orthorhombic Sc₂MoN₃ [C222, orthorhombic]; r2SCAN; E_f: -1.63 eV/atom
triclinic AuGaHfO₃ [P1̄, triclinic]; r2SCAN; V/N: 13.7 Å³/atom
monoclinic Er₂LuC₂ [C2/m, monoclinic]; r2SCAN; V/N: 19.1 Å³/atom
tetragonal ordered VFe₂Sn₀.₅Ge₀.₅ [P4/mmm, tetragonal]; r2SCAN; crystal density: 8.36 g/cm3; energy relative to the most stable decomposition products: 139 meV/atom; cohesive energy: 4.43 eV/atom; total DOS at the Fermi energy: 0.39 per eV per atom
tetragonal Sr₂LaGaS₅ [I4/mcm, tetragonal]; r2SCAN; E_f: -1.95 eV/atom
Al3CO2 [R-3m]; r2SCAN+rVV10; calculated lowest direct bandgap: 1.00 eV
cubic Sc₃HfH₈ [Pm3̄m, cubic]; derived from the RPA on formation and cohesion (on r2SCAN's orbitals); RPA formation energy per H atom: -0.96 eV
V2P4S13 [P-1]; derived from the RPA on the spins' coupling (on r2SCAN+U's orbitals) (remark: too small to rank the orders); RPA stabilization energy of the lowest antiferro- or ferrimagnetic order over FM: 1 meV per magnetic atom
tetragonal ScCo₄Be₈ [I4/mmm, tetragonal]; r2SCAN; calculated energy gap: 0.00 eV
cubic Si(CN₂)₂ (221) [Pn3̄m, cubic]; r2SCAN+rVV10 (remark: may be polar); E_surf: 1.32 J m⁻²
monoclinic NdYSc₂O₆ [P2₁/m, monoclinic]; r2SCAN; E_f: -3.81 eV/atom
orthorhombic HoMnB₄ [Pbam, orthorhombic]; r2SCAN; V/N: 9.6 Å³/atom